## Y3ScAl4O12 in Pm
r²SCAN results
volume per atom: 10 Å3/atom

## CsCl-type GaCo
WC results
average DOS within approximately ±0.2 eV of the Fermi level: 0.716 states/eV per atom
avg. Fermi velocity vF: 2.605 10⁵ m/s